{"compound": "monoclinic HfO2", "system": "H at an interstitial site, at the allowed chemical potentials that minimize its formation energy", "method": "r2SCAN with HSE06 band edges", "formation energy with Fermi level at valence band top (charge +1) [eV]": -1.74, "formation energy with Fermi level at valence band top (charge -1) [eV]": 6.03}
{"compound": "indium gallium telluride (InGa2Te3)", "space_group": "C2/m", "system": "substitutional Sb on the Te site, 4i site, fractional coordinates 0.16, 0, 0.69, growth regime where this defect forms most readily", "method": "r2SCAN+rVV10 with HSE06 band edges", "formation energy with Fermi level in mid gap [eV]": 0.26}